crystal  system  method  remark  result
w-AlN  H(i)–B(Al) pair, net magnetization 1 μB (q = 0), 0 μB (q = -1), metastable geometry for q = -1  HISS  one charge is never the lowest (negative U); such values missed their lab check  relaxation energy (charge 0, from the geometry of charge -1) 1.48 eV; Huang Rhys factor (charge 0, from the geometry of charge -1) 23; effective phonon energy (charge 0, along the 0/-1 configuration coordinate) 62 meV; relaxation energy (charge -1, from the geometry of charge 0) 1.24 eV; Huang Rhys factor (charge -1, from the geometry of charge 0) 16; effective phonon energy (charge -1, along the 0/-1 configuration coordinate) 71 meV
CHC(CF3)(O)O* → CHC(CF3)O* + O* on Ir(100)  -  harmonic transition-state theory on r²SCAN+rVV10//rev-vdW-DF2  the same calculation in rev-vdW-DF2 missed its lab check on barriers; the barrier may be too low, as DFT didn't follow the whole path  log10 of the forward rate constant in s⁻¹ (200 °C) 11.0; log10 of the forward rate constant in s⁻¹ (300 °C) 11.4; log10 of the forward rate constant in s⁻¹ (400 °C) 11.7; log10 of the backward rate constant in s⁻¹ (300 °C, per site at unit coverages) 4.5
amorphous In-Zn-O with In:Zn = 1:1  O atom (bonded to 3 In and 1 Zn at 2.06 to 2.32 Å), quenched structure 7, no defects  r²SCAN with semicore states  such values missed their lab check; a learned potential made the glass  quadrupole coupling C_Q of ¹⁷O 2.55 MHz
amorphous oxide with a metal composition of In:Ga:Zn = 1:1:2  Zn atom (neighbours O at 1.98, 2.00, 2.02 and 2.02 Å; nearest metal Zn at 2.91 Å), quenched structure 8, no defects  HSE06 ΔSCF on r²SCAN geometries  not checked against measurements; a learned potential made the glass  core-level Zn 2p binding-energy shift (relative to its element's mean in the defect-free film) 0.40 eV
the reaction Ru(CH2CHCHCH2)(PhEt)* → Ru(cyclo[C(CHCH3)CHCHCHCHCH])(CH2CHCHCH2)* + H* on Ru(0001) precovered with 7.5 CO per nm²  1.59 nm² cell, PhEt: ethylbenzene  harmonic transition-state theory on optB88-vdW//rev-vdW-DF2  the same calculation in rev-vdW-DF2 missed its lab check on clean surfaces' barriers; may be too fast, as any rise to the separated fragments isn't counted  log10 of the reaction probability per collision from the gas (300 °C, if the layer doesn't block it) 0.0
InMe3 adsorbed on fluorinated monoclinic ZrO2(001), with 7.5 bridging F per nm²  molecular adsorption, coverage 0.93 nm⁻²  r²SCAN+rVV10  -  net Bader charge on the adsorbate 0.11 e; vacuum level shift on adsorption -0.31 eV
2-atom Nb cluster adsorbed on Si(111) whose top Si atoms each carry one CH3  lowest-energy structure found, unreacted with the surface  rev-vdW-DF2  the same calculation in r2SCAN+rVV10 missed its lab check; an atom lies within the surface; includes the cost of raising sunken adatoms to the surface; rests on an intact structure that is metastable against reacting with the surface  binding energy per atom against isolated adatoms (positive if bound) -0.49 eV; energy to detach one atom as an isolated adatom -0.99 eV
CH2C(O)O* → CHC(O)O* + H* on Rh(100)  -  rev-vdW-DF2  -  C-H distance in the transition state (breaking bond) 1.59 Å; magnitude of the transition state's imaginary frequency (rigid slab) 786 cm-1; net Bader charge on the adsorbate in the transition state -0.71 e; zero-point correction to the forward barrier -0.15 eV